Simulation summary

Li2IBr [#123] by DFT (r2SCAN) (remark: without LO-TO splitting) → maximum zone-center phonon frequency (no LO-TO splitting) 257 cm^-1
L10 TiGa, (001) plane strained biaxially by +2.4%, remaining dimensions unchanged by DFT (r2SCAN) (remark: without LO-TO splitting) → maximum zone-center phonon frequency (no LO-TO splitting) 254 cm^-1
Pt2Al9 [#14] by PET-OMat-S (machine-learned potential) (remark: without LO-TO splitting) → maximum zone-center phonon frequency (no LO-TO splitting) 416 cm^-1
TiNiAl2 [#139] by SevenNet-0 (machine-learned potential) (remark: without LO-TO splitting) → maximum zone-center phonon frequency (no LO-TO splitting) 258 cm^-1